Computed values

Ga8 S3 Se1 Te4 (space group Pm), neutral gallium self-interstitial (Ga_{i}), 32-atom supercell, referenced to the pure elements; PET-OMat-S+D3(BJ) (machine-learned potential); formation energy E_f: 0.81 eV